1. Co2NiCu2Al5 in #8: vdW-DF density of states within about 0.2 eV of the Fermi energy 0.534 states/eV per atom
2. LaTeF in P4/nmm: SevenNet-l3i5 (machine-learned potential) C44 29.12 GPa, νH 0.325, polycrystalline longitudinal sound velocity 3.915 km s⁻¹, transverse elastic wave velocity in the polycrystal 1.995 km s⁻¹, Debye temperature ΘD from the average sound velocity 231.2 K
3. TaNbRuCo3 in R3m, +1.6% biaxial strain in the (11-20) plane: PBEsol lattice strain Δd/d0 of the (11-20) planes -1.287 %
4. C8H21NO4S in #2: r2SCAN+D3(BJ) (remark: doubtful: it includes the strain energy of another functional's geometry) formation enthalpy -0.46 eV per atom
5. Pd3Sb2 in #72: r2SCAN volume per atom 19.1 A^3/atom
6. UAu2 in #65, biaxially strained by +1% in the (001) plane: PBEsol density of states within about 0.4 eV of the Fermi energy 1.568 states/eV per atom, strain-induced change in total energy 3.574 meV atom⁻¹, ⟨σ∥⟩ (tension positive) 2.957 GPa
7. Ir8Ni3 in #12, 2.5 GPa: LDA density of states within about 0.4 eV of the Fermi energy 1.190 states/eV per atom
8. magnesium orthostannate in #12, -0.75% [100] uniaxial strain: r2SCAN strain-induced change in total energy 0.424 meV atom⁻¹, axial stress under uniaxial loading (tensile positive) -1.361 GPa
9. Mg2GaSbN4 in #26: vdW-DF2 (remark: doubtful: it includes the strain energy of another functional's geometry) formation enthalpy -0.46 eV per atom
10. Nb3C4 in Immm, on the lattice of Nb3B4: HSE06 density of states within about 0.2 eV of the Fermi energy 0.324 states/eV per atom
11. AuPF6 in #225: LDA frequency of the lowest Γ-point optical mode (negative values denote imaginary frequencies) -80.43 cm⁻¹
12. TlGaF6 in #148, biaxially strained by +3% in the (0001) plane: PBEsol theoretical band-gap energy 2.81 eV
13. TiZnPt10P2 in #139: PET-MAD-S 1.6 (machine-learned potential) formation enthalpy -0.61 eV per atom
14. CrSnS2 in #166, parallel spin configuration: HSE06 density of states within about 0.4 eV of the Fermi energy 0.188 states/eV per atom, spin polarization around the Fermi energy 32.05 %, max. atomic spin moment ms 2.736 Bohr magnetons
15. Co4NiAl5 in #123: r2SCAN unit-cell edge length a 2.816 angstrom, unit-cell edge length c 14.33 angstrom, crystallographic density Dx 6.274 g/cm^3, mean nearest-neighbour distance 2.449 angstrom
16. MgPd3 in #59, 6 GPa: r2SCAN density of states within about 0.2 eV of the Fermi energy 0.652 states/eV per atom
17. Hg7O3Cl2 in Pbcm, +2% biaxial strain in the (001) plane: DSH+SOC theoretical minimum vertical band gap 2.136 eV
18. AlGaN2 in #156, P3m1 atomic arrangement with 12% mixed pairs: LDA (remark: doubtful: it includes the strain energy of another functional's geometry) E_rel (reference: P3m1 ordering, 25% unlike pairs) 0.280 meV atom⁻¹
19. PdAl2 in Fm-3m, -0.5% biaxial strain in the (110) plane: r2SCAN theoretical band-gap energy 0.00 eV
20. CaMgSn2P4 in #82: PBEsol formation enthalpy -0.34 eV per atom
21. MnFeRhGe in #216: HSE06 (remark: doubtful: the run may have ended in a false, metastable or unconverged electronic or spin state) formation enthalpy -0.21 eV per atom
22. GePbMg2O4 in #25: HSE06 theoretical minimum vertical band gap 0.709 eV
23. La4Ag2InGa in #166: AM05 theoretical band-gap energy 0.00 eV
24. SnPd2Cu in #123: LDA density of states within about 0.2 eV of the Fermi energy 0.368 states/eV per atom, ⟨vF⟩ 7.269 10⁵ m/s, Hill shear modulus 56.85 GPa, E_VRH 154.6 GPa, C11 234.3 GPa, C12 150.8 GPa